DFT results

The (001) surface of Au8InSn2 (C2/m) (19.3 Å film) was studied in DFT (r2SCAN) (remark: doubtful: the cells may differ in a second way, such as a distortion that only some of them made, so their differences needn't come from the stated change), where its near-Fermi-level density of states (DOS, window half-width ≈ 0.2 eV) equals 0.358 states/eV per atom.
WPd8 (I4/mmm) was studied in TASK, where its near-Fermi-level density of states (DOS, window half-width ≈ 0.2 eV) equals 0.652 states/eV per atom.
Within hybrid DFT (HSE06), the (11-20) surface of Co2AuCu3Sn6 (P312) (10.6 Å film) is found to have a near-Fermi-level density of states (DOS, window half-width ≈ 0.2 eV) of 0.457 states/eV per atom.
NaCl-type AmP was studied in DFT (r2SCAN), where its near-Fermi-level density of states (DOS, window half-width ≈ 0.2 eV) equals 1.549 states/eV per atom, its average Fermi velocity equals 1.870 10⁵ m/s, its spin polarization P close to the Fermi level equals 99.83 % and its largest local spin magnetic moment μ_spin equals 6.181 Bohr magnetons.
The (10-11) surface of V7Fe6 (R-3m) (4.0 Å film) was studied in DFT (r2SCAN) (remark: doubtful), where its near-Fermi-level density of states (DOS, window half-width ≈ 0.2 eV) equals 0.798 states/eV per atom, its spin polarization P close to the Fermi level equals -2.24 % and its largest local spin magnetic moment μ_spin equals 3.022 Bohr magnetons.
The (001) facet of AuAg (Pmma, No. 51) (d_slab = 15.0 Å) was studied in DFT-PBEsol (remark: doubtful), where its near-Fermi-level density of states (DOS, window half-width ≈ 0.2 eV) equals 0.283 states/eV per atom.
Within DFT-PBEsol, the (100) facet of Na5GaGe2 (P21/m, No. 11) (d_slab = 11.1 Å) is found to have a near-Fermi-level density of states (DOS, window half-width ≈ 0.2 eV) of 0.114 states/eV per atom.
Within DFT-PBEsol, the (010) facet of BaPd5Ga2 (Immm, No. 71) (d_slab = 10.6 Å) (remark: doubtful) is found to have a near-Fermi-level density of states (DOS, window half-width ≈ 0.2 eV) of 0.345 states/eV per atom.